Formula; Space group; System; Method; Remark; Substitutional energy [eV]
ZrO2; Pca21; Ba substituting for Zr, 1 in 16; HSE06; doubtful: two programs disagree under PBEsol; 7.9